[LDA] AgCu2O4 in C2/c, Pt substituting for Cu, 1 in 8: density of states within about 0.4 eV of the Fermi level = 0.406 states/eV per atom
[PBEsol] VAgGa in P4/nmm, No. 129, Cr_V, substitution level 1/8: density of states within about 0.4 eV of the Fermi level = 0.470 states/eV per atom
[HSE03] Mn₂CrCGe in I4/mcm, No. 140: density of states within about 0.2 eV of the Fermi level = 0.408 states/eV per atom, spin polarisation near the Fermi level = -35.82 %, largest spin moment on one atom = 2.575 μB
[r2SCAN] TiPt₃Ag₂ in P2/m, No. 10: density of states within about 0.4 eV of the Fermi level = 0.423 states/eV per atom
[PBEsol] GaVO4 in C2/m, (001) surface, 6.2 Å film: electron affinity = 4.62 eV
[r²SCAN+SOC] Pt3Ga in I4/mcm, (101) surface, 9.0 Å film: density of states within about 0.2 eV of the Fermi level = 0.689 states/eV per atom
[r²SCAN+D3(BJ)-ATM+SOC] PdAl₂ in Fm3̄m, No. 225 (remark: doubtful): density of states within about 0.4 eV of the Fermi level = 0.328 states/eV per atom
[HSEsol] Cu7Al in Fm-3m, Pb substituting for Al, 1 in 4: density of states within about 0.4 eV of the Fermi level = 0.210 states/eV per atom
[HSEsol] La₅Pd₅Zn₂ in C2/m, No. 12, neutral Va_Zn, 36-atom host supercell: density of states within about 0.4 eV of the Fermi level = 0.544 states/eV per atom
[r2SCAN] LiLuSeS in P1: formation energy = -2.01 eV/atom
[PBEsol] Pt₃AuSb₈ in R3̄, No. 148, (0001) slab, 3.8 Å thick layer: surface energy = 0.63 J/m2
[r2SCAN] Ca₂Ag₄Al₅ in Fmmm, No. 69, Sn_Al (site 3 of 3), substitution level 1/15: lattice constant a = 5.492 Å, lattice constant b = 9.495 Å, lattice constant c = 17.35 Å, mean distance from the doped site to its 6 nearest neighbours = 2.766 Å, change in volume per atom = 1.491 %
[r²SCAN+D3(BJ)] Hf₂ZrTiTe₈ in C2/m, No. 12, ultrathin sheet, thickness of 2 layers: mean distance to the nearest neighbour = 2.842 Å, height between the outermost atoms = 10.33 Å, mean spacing of the layers = 6.744 Å
[r2SCAN] TiNb₂Ga₄ in I4/mmm, No. 139, titanium-site vanadium, substitution level 1/4: lattice constant a = 6.497 Å, lattice constant c = 5.531 Å, mean distance from the doped site to its 4 nearest neighbours = 2.721 Å, change in volume per atom = 0.244 %
[BEEF-vdW] KAcCl₄ in P4/mmm, No. 123: computed widest gap near the Fermi level = 4.708 eV, computed gap between filled and empty levels = 4.708 eV
[r2SCAN] MnCo₂As₂ in P3̄m1, No. 164: volume = 14.8 Å³/atom